First-principles data

Within r2SCAN shifted to the HSE06 gap, KCu2H3S2O10 (space group C2/m) is found to have a n (λ = 589 nm, E at 24° to c) of 1.63, a refractive index for 589 nm light polarised parallel to the b-axis of 1.67 and a refractive index at 589 nm for light polarized at 52° to a of 1.76.
BaBi₆Y₅ (space group C2/m) was studied in r2SCAN+rVV10, where its EFG V_zz (Ba) equals 0.55 ×10²¹ V/m², its barium electric field gradient (EFG) asymmetry parameter equals 0.31, its absolute value of eQV_zz/h at the barium nucleus equals 3.11 MHz and its highest ν_NQR(Ba) equals 1.58 MHz.
Nb₆Rh₂Ti (space group C2/m) was studied in DFT (r2SCAN), where its g(E_F) equals 0.61 per eV per atom.
Within r2SCAN+rVV10, Cs2Se5 (space group P212121) is found to have a m_e* of 1.20 m_0.
CmCO (space group C2/m) was studied in DFT (r2SCAN), where its average Bader charge of Cm equals 2.06 e, its average partial charge on carbon by Bader partitioning equals -0.72 e and its average partial charge on oxygen by Bader partitioning equals -1.34 e.
HfPt₆Sc₅ (space group Immm) was studied in DFT (r2SCAN), where its average partial charge on scandium by Bader partitioning equals 1.69 e, its average partial charge on hafnium by Bader partitioning equals 1.87 e and its average partial charge on platinum by Bader partitioning equals -1.72 e.
Within DFT (r2SCAN), EuH₂O₄Si (space group I4̄2d) is found to have a total magnetic moment per atom of 0.88 μB per atom.
Within r2SCAN+rVV10, Ba3As4P (space group Pnma) is found to have an EFG V_zz (P) of 4.78 ×10²¹ V/m² and a phosphorus electric field gradient (EFG) asymmetry parameter of 0.84.
NbPdTiZn (space group P4mm) was studied in DFT (r2SCAN), where its σ_abs/V for a small spherical nanoparticle in water at λ = 400–700 nm equals 14 μm²/μm³ and its σ_abs/V for a small spherical nanoparticle in water at λ = 700–1350 nm equals 3.7 μm²/μm³.
ScZr3 (space group Imm2) was studied in DFT (r2SCAN), where its average Bader volume per Sc atom equals 14.2 Å³ and its average Bader volume per Zr atom equals 26.8 Å³.
CaRh2Ga (space group P63/mmc) was studied in DFT (r2SCAN), where its σ_abs/V for a small spherical nanoparticle in water at λ = 400–700 nm equals 22 μm²/μm³ and its σ_abs/V for a small spherical nanoparticle in water at λ = 700–1350 nm equals 4.3 μm²/μm³.
Within DFT (r2SCAN), AlIr₅Sc₄ (space group P4/mmm) is found to have a reflectivity (450 nm) of 37 %, a reflectivity (550 nm) of 53 %, a reflectivity (633 nm) of 58 % and a reflectivity (650 nm) of 59 %.